PBEsol ΔSCF on r2SCAN geometries run on cubic Y2O3 in No. 206, pair made of a fluorine substitutional on oxygen and a zirconium substitutional on yttrium, charge -2, on the Y site with 6 O at 2.25 to 2.33 Å, atom: Zr with 5 O at 2.09 to 2.86 Å, part of the defect (remark: such values missed their lab check, which had only other elements; the ground state's spin is unsure; less sure, as charge may have moved towards the hole) finished: core-level Zr 3d binding-energy shift (relative to Zr on Y's site at charge +1) = -2.59 eV
HSE06 ΔSCF run on amorphous SiO2 with an orthorhombic Hf0.5Zr0.5O2(100) overlayer, Zr atom (bonded to 7 O at 2.05 to 2.45 Å; 2.4 Å from the defect's centre; 4.2 Å into the orthorhombic Hf0.5Zr0.5O2 from the interface) at an O vacancy (charge +2; 3.0 Å into the orthorhombic Hf0.5Zr0.5O2 from the interface) in a stack (remark: atoms' shifts narrowly missed their lab check; one small model of the interface; the alloy is an ordered stand-in) finished: core-level Zr 3d binding-energy shift (relative to the mean line inside the orthorhombic Hf0.5Zr0.5O2 without the defect) = 0.52 eV
HSE06 ΔSCF on r2SCAN geometries run on hexagonal La2O3 in P-3m1, Zr on La's site, charge -1, atom: Zr with 5 O at 2.07 to 2.24 Å, part of the defect (remark: such values missed their lab check, which had only other elements) finished: core-level Zr 3d binding-energy shift (relative to Zr on La's site at charge +1) = -2.19 eV